{"formula": "TaTiSi4", "sg": "P2_1/m, no. 11", "case": "+0.5% (001) biaxial strain", "xc": "PET-OMAD-S (machine-learned potential)", "energy relative to the unstrained cell [meV/atom]": 0.493, "mean in-plane stress, positive in tension [GPa]": 1.106}
{"formula": "In4Sb3Bi", "sg": "Pmm2", "case": "+4.5% shear strain between [010] and [001]", "xc": "PBE", "energy relative to the unstrained cell [meV/atom]": 5.224, "shear stress [GPa]": 0.968}